Calculated properties

compound, case, functional, remark, +3/+1 ionization level above the VBM of bixbyite In2O3 [eV]
near-interface O vacancy with H incorporated in an amorphous Al2O3/bixbyite In2O3(001) stack, "site in bixbyite In2O3, depth 2.4 Å, origin at interface 1", TASK, one site in one model; the passivant doesn't stay bonded at the defect; its depth differs with its charge; the same calculation in HSE06 missed its lab check, 1.58